Simulation summary

Calculations on antipolar orthorhombic Pbca HfO2 with cation fractions of 3.12% calcium and 3.12% tungsten (zero stress, one Hf30CaWO64 special quasirandom structure (SQS)) with r2SCAN+rVV10 yield a mean qB(Ca) of 1.58 e, a mean qB(Hf) of 2.73 e, a mean qB(W) of 3.14 e and a mean qB(O) of -1.35 e.